Simulation summary

r2SCAN run on cubic ThPdSn intermetallic [F-43m], (110) surface, 14.2 Å thick finished: mean nearest-neighbor separation = 2.849 Å, z_max − z_min of the slab's atomic positions = 12.07 Å, minimum distance between any two atoms = 2.748 Å
PBE run on Sc2In2AlN5 [Imm2], (010) surface, 6.8 Å film finished: mean nearest-neighbor separation = 2.193 Å, z_max − z_min of the slab's atomic positions = 4.712 Å, minimum distance between any two atoms = 2.050 Å
PBEsol run on rhombohedral TiTaC2 (titanium tantalum carbide) [R-3m], (11-20) surface, 7.7 Å thick finished: mean nearest-neighbor separation = 2.097 Å, z_max − z_min of the slab's atomic positions = 6.291 Å, minimum distance between any two atoms = 2.019 Å
LDA run on monoclinic ordered Zr0.5Ti0.5O2 (010) surface [Pc], 9.8 Å thick finished: mean nearest-neighbor separation = 1.881 Å, z_max − z_min of the slab's atomic positions = 9.499 Å, minimum distance between any two atoms = 1.762 Å
PBE+D3(BJ) run on monoclinic Sb4Ga2Se6Te3 [Cm], 2D sheet, 1-layer-thick film finished: mean nearest-neighbor separation = 2.670 Å, z_max − z_min of the atomic positions = 7.384 Å, lattice parameter a = 4.056 Å, length of lattice vector b = 20.62 Å
r2SCAN run on cubic CaB6 (calcium boride) [Pm-3m], (110) surface, 8.8 Å thick finished: mean nearest-neighbor separation = 1.849 Å, z_max − z_min of the slab's atomic positions = 7.561 Å, minimum distance between any two atoms = 1.635 Å
PBEsol run on trigonal TaMoN2 (tantalum molybdenum nitride) [P-3m1], (10-10) surface, 5.0 Å thick finished: mean nearest-neighbor separation = 2.106 Å, z_max − z_min of the slab's atomic positions = 3.754 Å, minimum distance between any two atoms = 2.093 Å
PBEsol run on FeB [Cmcm], (001) surface, 5.9 Å film finished: mean nearest-neighbor separation = 1.918 Å, z_max − z_min of the slab's atomic positions = 4.354 Å, minimum distance between any two atoms = 1.774 Å
PBE+D3(BJ) run on BiSbBr6 [C2], sheet, 1 layer finished: mean nearest-neighbor separation = 2.839 Å, z_max − z_min of the atomic positions = 3.329 Å, lattice parameter a = 7.076 Å
PBEsol run on Pt2GeSi [Pmc21], (010) surface, 18.0 Å film finished: mean nearest-neighbor separation = 2.415 Å, z_max − z_min of the slab's atomic positions = 16.56 Å, minimum distance between any two atoms = 2.332 Å
PBEsol run on trigonal ordered ZnSe0.5Te0.5 (11-20) surface [P3m1], 4.1 Å thick finished: mean nearest-neighbor separation = 2.418 Å, z_max − z_min of the slab's atomic positions = 2.757 Å, minimum distance between any two atoms = 2.368 Å
PBE+D3(BJ) run on rhombohedral Bi2Te3 (bismuth telluride) [R-3m], 2D sheet, 2-layer slab finished: mean nearest-neighbor separation = 3.093 Å, z_max − z_min of the atomic positions = 17.68 Å, mean layer spacing = 10.14 Å
PBE run on hexagonal ordered FeSe0.5Te0.5 (11-20) surface [P-6m2], 8.0 Å thick finished: mean nearest-neighbor separation = 2.523 Å, z_max − z_min of the slab's atomic positions = 9.092 Å, minimum distance between any two atoms = 2.433 Å
r2SCAN run on rhombohedral ordered In0.6Ga0.4P0.4As0.6 (11-20) surface [R3m], 8.2 Å thick finished: mean nearest-neighbor separation = 2.467 Å, z_max − z_min of the slab's atomic positions = 7.055 Å, minimum distance between any two atoms = 2.356 Å
PBE run on trigonal SnC (tin carbide) [P3m1], (11-20) surface, 3.6 Å thick finished: mean nearest-neighbor separation = 1.855 Å, z_max − z_min of the slab's atomic positions = 2.671 Å, minimum distance between any two atoms = 1.270 Å
PBEsol run on trigonal Co2AlSi2 (cobalt aluminum silicide) [P-3m1], (11-20) surface, 5.8 Å thick finished: mean nearest-neighbor separation = 2.279 Å, z_max − z_min of the slab's atomic positions = 4.194 Å, minimum distance between any two atoms = 2.258 Å